First-principles data

1. Ge at the Σ5 (001) twist grain boundary in fcc Cu, one solute atom per 0.64 nm²: RPBE (remark: the same calculation in r2SCAN missed its lab check) solute segregation energy to the lowest-energy site from a substitutional site in bulk Cu (negative if bound) -0.21 eV
2. tungsten at the coincidence-lattice interface of copper (111) with the tantalum-terminated (0001) face of WC-type TaN, substitutional at the Cu site under greatest compression, 0.66 nm² per solute, 4:3 supercell matching, rotation 30°, in-plane strain in TaN of -0.6% and -0.6%: r2SCAN (remark: not checked against measurements; an idealized interface, with no sites tried inside the TaN) ΔE$_{seg}$ (bulk Cu substitutional reference, negative = exothermic segregation) -0.28 eV
3. Ca at the Cu/TiN coincidence phase boundary with (111) planes facing each other and N-terminated TiN, substitution at the most open Cu site, coverage one solute per 0.66 nm², 4 and 3 surface cells matched, relative rotation 30°, TiN strained -2.4% and -2.4%: r2SCAN (remark: not checked against measurements; an idealized interface, with no sites tried inside the TiN; may depend strongly on the coverage; the two sides sheared, so it depends on the coverage) ΔE$_{seg}$ (bulk Cu substitutional reference, negative = exothermic segregation) 0.08 eV